Simulation summary

| compound | symmetry | system | functional | remark | result |
|---|---|---|---|---|---|
| HfZn₃AlGa₂ | C2/m | C2/m site ordering, fraction of unlike pairs = 33% | r²SCAN | - | volume per atom 17.7 Å^3/atom |
| Fe5Ir | Amm2 | - | PBEsol | doubtful | density of states N(E) averaged over approximately EF ± 0.2 eV 1.095 states/eV per atom; spin polarisation in the vicinity of the Fermi level 0.42 %; maximum atom-resolved spin moment 1.225 Bohr magnetons |
| FeO₄ | C2/c | at 1.5 gigapascals | HSE06+D3 | - | cell length a 8.838 Å; density 2.995 g/cm^3 |
| C₁₈H₁₄O₂Se₂ | P1̄ | (010) biaxial strain, ε = -1.5% | evGW0@r2SCAN | - | computed Eg (direct) 2.384 eV |
| C₁₀H₁₂P₂O₈S₂ | P1̄ | - | rVV10 | doubtful | harmonic average of the effective mass of holes over crystal directions 4.049 m0 |
| MnPtFe₄ | Cmmm | - | PBEsol | - | net spin moment 2.21 μB/atom |
| FeCo₃Au₃ | Cm | ε_[100] = -1.5%, uniaxial | PBEsol+DMFT | - | max. long-lived d moment (PM state) 2.478 Bohr magnetons; max. instantaneous d moment 2.725 Bohr magnetons |
| Cu2ZnGeTe4 | I-42m | - | PET-OMAD-S (machine-learned potential) | - | volume per atom 26.8 Å^3/atom |
| Cs2SnF2I4 | I4/mmm | - | BEEF-vdW | - | volume per atom 43.7 Å^3/atom |
| Fe2Pt2Ni3 | Cmmm | +1% uniaxial strain along [100] | PBEsol | - | net spin moment 1.15 μB/atom |
| Ta₈In | I4/mmm | - | r2SCAN+rVV10 | - | volume per atom 18.2 Å^3/atom |
| Ba₂Cu₂Cd₂O₅ | C2/m | - | r2SCAN+D3(BJ)-ATM | - | harmonic average of the effective mass of holes over crystal directions 2.311 m0 |